GaF₃ + PH₃ → Ga(PH₂)F₂ + HF protolysis transition state in the gas phase, along the singlet reaction coordinate; ωB97X-D3(BJ); breaking gallium–fluorine bond distance 1.97 angstrom; Mayer bond order of the scissile gallium–fluorine bond 0.51; breaking hydrogen–phosphorus bond distance 1.66 angstrom; Mayer bond order of the scissile hydrogen–phosphorus bond 0.56; interatomic distance R(Ga-P) of the incipient bond 2.33 angstrom; MBO of the forming Ga–P bond 0.83
Ga(CH₃O)₂F + CH₃OH → Ga(CH₃O)₃ + HF (gas-phase protonolysis); ωB97X-D3(BJ); first reactant's reacting Ga–F bond length 1.76 angstrom; Ga-F Mayer BO (reacting bond, reactant 1) 0.95; q_Hirshfeld(Ga) in the first reactant 0.73 e; length of the hydrogen–oxygen bond that reacts in the second reactant 0.96 angstrom; Mayer bond index for the H-O bond that reacts in the second reactant 0.98